DFT results

| crystal | symmetry | functional | mean density of states in a window of roughly ±0.2 eV centred on EF [states/eV per atom] |
|---|---|---|---|
| C2 N2 Ti3 V1 | Cmmm | r²SCAN-L | 0.468 |